DFT results

We ran GGA-PBEsol on orthorhombic AgAu3Ga3 (Fmm2) (remark: doubtful: the cell and its end members may not have kept one structure) and found that its Ag4Ga3–Au4Ga3 mixing energy (I4mm endmembers as reference) is -30.49 meV/atom.